Simulation summary

When a surface Ru atom (bonded to 6 Al and 4 Ru, and to F of the adsorbate; 0.1 Å above the adsorbate-free surface's top heavy atom) beside reacted SiMe3F (split into C2H6FSi (on Ru) and CH3 (on Ru)) on clean RuAl(110) slab (coverage 1.00 × 10¹⁴ cm⁻²) is calculated with RPBE ΔSCF on r2SCAN+rVV10 geometries (remark: its lab check passed, but had no case like this; its calibration, in a metal, may not carry over; other products may be lower), the Fermi-referenced Ru 3d5/2 XPS binding energy calibrated to a single measured peak is 278.74 eV.
We ran PBEsol ΔSCF on r2SCAN+rVV10 geometries on a surface Ru atom (bonded to 9 Ru, and to 2 C of the adsorbate; level with the adsorbate-free surface's top heavy atom) beside reacted PhSH (split into C6H5S (on Ru) and H (on Ru)) on uncovered (0001) face of ruthenium (coverage 0.99 × 10¹⁴ cm⁻²) (remark: its lab check passed, but had no case like this; other products may be lower) and found that its Fermi-referenced Ru 3d5/2 XPS binding energy calibrated to a single measured peak is 279.78 eV and its XPS chemical shift of Ru 3d5/2 from the substrate component is -0.22 eV.
We ran PBEsol ΔSCF on r2SCAN+rVV10 geometries on a Ru atom (in C8H10O2Ru; bonded to 6 C, and to W of the surface) of the adsorbed product of the step Ru(dmbd)(CO)3 → Ru(dmbd)(CO)2* + CO* (dmbd = 2,3-dimethylbutadiene) on bare W(110) (coverage 0.88 per nm²) (remark: its lab check passed, but had no case like this; its calibration, in a metal, may not carry over; the product may have lower forms; less sure for a transition metal in a compound) and found that its Fermi-referenced Ru 3d5/2 XPS binding energy calibrated to a single measured peak is 279.88 eV.
When a Ru atom (bonded to 7 C) of gaseous tricarbonyl(2,3-dimethylbutadiene)ruthenium (Ru(dmbd)(CO)3) (isolated molecule) is calculated with r2SCAN ΔSCF on r2SCAN+rVV10 geometries (remark: its lab check passed, but lacked some of these elements; its calibration, in a metal, may not carry over; less sure for a transition metal in a compound), the Ru 3d5/2 core ionization energy (vacuum-level reference, calibrated using one measured peak) is 287.40 eV.
We ran RPBE ΔSCF on r2SCAN+rVV10 geometries on a Ru atom (bonded to H and 10 C) of intact adsorbed Ru(EtCp)2 on Ir(111), with a quarter layer of O in fcc hollows (2×2) (coverage 0.98 per nm²) (remark: its lab check passed, but had no case like this; partly dissociated, with a bond stretched by over 18%; its calibration, in a metal, may not carry over; less sure for a transition metal in a compound) and found that its Fermi-referenced Ru 3d5/2 XPS binding energy calibrated to a single measured peak is 280.66 eV.